Within vdW-DF2, ordered Mg0.5Cd0.5Se (space group #156) is found to have a bulk modulus B0 of 40 GPa. Within SevenNet-0 (machine-learned potential), Mn6FeNi7 (space group #123) (remark: doubtful: it relaxed to a cell whose proportions differ from the given one's by over 8%) is found to have a bulk modulus B0 of 137 GPa. Within MACE-MPA-0 (machine-learned potential), IrPtNi2Si4 (space group #6) is found to have a bulk modulus B0 of 179 GPa. hcp aluminum (space group #194) (initial structure: hcp) was studied in SevenNet-l3i5 (machine-learned potential), where its bulk modulus B0 equals 74 GPa. When Al (Fm-3m) is measured, the bulk modulus is 75.2 GPa (isothermal).